Simulation summary

CoMg₄NiO₆ (#12)
functional: BEEF-vdW
remark: doubtful: it includes the strain energy of another functional's geometry
Mg₂NiO₃–Mg₂CoO₃ mixing energy (P3̄m1 endmembers as reference): 7.995 meV per atom

Cd₄HgS₅ (#160), at 8 GPa
functional: HSE06
lowest optical phonon frequency at Γ (imaginary shown as negative): 15.29 cm^-1